{"formula": "Ge(111) with a monolayer of H (one on each outermost Ge atom)", "case": "etch step (*Ge)GeH2F + H2O(g) → *GeH + GeH2F(OH)(g) (H2O breaking the last Ge-Ge back bond), supercell cross-section 1.25 nm²", "xc": "HSE06-D3(BJ)//r2SCAN+rVV10 with a ωB97M-V cluster correction", "remark": "r2SCAN+rVV10 missed its lab check on barriers", "activation barrier (from the adsorbed state) [eV]": 1.73, "transition-state energy (relative to the separated reactants) [eV]": 1.40, "reverse barrier (from the adsorbed products) [eV]": 1.33, "overall barrier (largest rise from any state to a later one, desorption included) [eV]": 1.73}
{"formula": "amorphous Si3N4 with 4.3 NH2 and 4.3 NH per nm²", "case": "etch step (*N)3Si(NH2) + HF(g) + NH3(g) → (*N)2SiF(NH2) + *NH + NH3(g) (HF breaking the Si-N back bond, with NH3 as the proton's relay), at the Si that starts bonded to N at 1.72, N at 1.75, N at 1.77 and N at 1.77 Å, whose 1.77 Å bond breaks, 1.16 nm² cell", "xc": "r2SCAN+rVV10", "remark": "this method missed its lab check on barriers; a higher saddle may lie on the way; its edge-sharing tetrahedra may be unusually reactive; one patch of a glass that a learned potential made; one site of one small amorphous model; the barrier may be largely the molecule's release from another site; the surface is metastable, as it has a lower form", "activation barrier (from the adsorbed state) [eV]": 2.29}
{"formula": "chlorinated α-Al2O3(0001) (terminal Cl: 5.1 nm⁻², bridging OH: 5.1 nm⁻²)", "case": "etch step *AlCl + HF(g) → *AlCl-F + H (on 1 O) (HF splitting its H-F bond), supercell cross-section 1.37 nm²", "xc": "rev-vdW-DF2//r2SCAN+rVV10", "remark": "not checked against measurements; the saddle may be that of another motion", "activation barrier (from the adsorbed state) [eV]": 0.28, "transition-state energy (relative to the separated reactants) [eV]": -0.18, "reverse barrier [eV]": 0.23}
{"formula": "clean (10-10) surface of GaN", "case": "reaction NH3(g) → NH2* + H* (dissociative adsorption; NH2 goes to the Ga atom and H to the N atom) at two top atoms that face each other across a trough (bare Ga and bare N), periodic surface cell, 1.32 nm²", "xc": "rev-vdW-DF2//r2SCAN+rVV10", "remark": "r2SCAN+rVV10 missed its lab check on barriers", "activation barrier (from the adsorbed state) [eV]": 0.19, "transition-state energy (relative to the separated reactants) [eV]": -1.33, "reverse barrier [eV]": 0.20}
{"formula": "α-cristobalite SiO2(101) with 4.9 single silanols per nm²", "case": "reaction O-VCl3* + H2O + H2O → O-VCl2(OH)* + HCl + H2O (co-reactant's ligand exchange; following O-H* + VCl4 → O-VCl3* + HCl; the grafted V is bonded to one O and one OH of the surface), 1.63 nm² cell", "xc": "HSE06-D3(BJ)//r2SCAN+rVV10", "remark": "r2SCAN+rVV10 missed its lab check on barriers", "activation barrier (from the adsorbed state) [eV]": 0.94, "transition-state energy (relative to the separated reactants) [eV]": -0.65, "reverse barrier (from the adsorbed products) [eV]": 0.03, "overall barrier (largest rise from any state to a later one, desorption included) [eV]": 1.65}
{"formula": "otherwise adsorbate-free Si0.5Ge0.5(001) 2×1 surface, epitaxially strained to Si (−2.0%)", "case": "reaction SiHCl* → SiH* + Cl* (decomposition of an adsorbed fragment; the group's Cl moves to a surface Si atom that is two bonds from its site) bridging the two atoms of one dimer (Si and Si), periodic surface cell, 2.36 nm²", "xc": "HSE06-D3(BJ)//r2SCAN+rVV10", "remark": "r2SCAN+rVV10 missed its lab check on barriers; may be too high, as neighbouring dimers tilt alike at a saddle; one random arrangement of the alloy", "activation barrier [eV]": 0.76, "reverse barrier [eV]": 0.66}
{"formula": "β-ZrF4(100) with one ZrF4 adunit", "case": "ligand transfer F* + HI → I* + HF, which hands I to the added Zr atom (originally bonded to 6 F), 1.54 nm^2 surface supercell", "xc": "RPBE//r2SCAN+rVV10", "remark": "r2SCAN+rVV10 missed its lab check on barriers", "activation barrier (from the adsorbed state) [eV]": 0.43, "transition-state energy (relative to the separated reactants) [eV]": 0.54, "reverse barrier (from the adsorbed products) [eV]": 0.16, "overall barrier (largest rise from any state to a later one, desorption included) [eV]": 0.55}
{"formula": "Cl-terminated Si(100)-(2×1), one Cl per dimer atom", "case": "etch step (*Si)2SiCl2 + Br(g) → (*Si)SiBrCl2 + *Si• (Br• breaking the Si-Si back bond; once the site has reacted with 1 Cl2), 1.18 nm^2 surface supercell", "xc": "rev-vdW-DF2//r2SCAN+rVV10", "remark": "r2SCAN+rVV10 missed its lab check on barriers; includes the strain of a crowded layer; semilocal DFT tends to lower or remove radicals' barriers; the path was followed in a higher electronic state", "activation barrier (from the adsorbed state) [eV]": 0.02, "reverse barrier [eV]": 1.42}